First-principles data

According to DFT-PBEsol, NiCoMn2Si2 in Pmc21 ((1,1) superlattice) has a formation energy of -0.50 eV/atom.

According to MACE-MPA-0 (machine-learned potential), AlPd in Pnma has a formation energy of -0.81 eV/atom. Experiment gives AlPd (phase not stated) a formation enthalpy of -180 kJ/mol.

At the PET-MAD-S 1.6 (machine-learned potential) level, D022 Al3Nb in I4/mmm shows a formation energy of -0.47 eV/atom.

At the BLYP level, A-type Y2O3 shows a formation energy of -3.85 eV/atom. In the lab, Y2O3 (Ia-3) shows a formation enthalpy of -1907 kJ/mol, or -3.953 eV/atom (298 K).